DFT results

## hafnium triselenide (space group Cmcm), (110) slab, Se-terminated, with Se and Hf beneath
r2SCAN+rVV10 results
outer atoms move out from slab middle (Se): 0.26 Å

## zircon (ZrSiO4), La_Zr-F_O
HSE06 results
metastable transition level above valence band (0/-1): 6.05 eV
metastable transition level below conduction band (0/-1): 0.40 eV

## La2ZnPtO6 (space group P21/c), Eu_La defect
r2SCAN with HSE06 band edges results
unpaired electrons (charge 0): 6
unpaired electrons (charge -1): 7

## Ta2PdS6 (space group C2/m), Pd on Ta's site
r2SCAN+rVV10 with HSE06 band edges results
unpaired electrons (charge 0): 1
unpaired electrons (charge -1): 0.00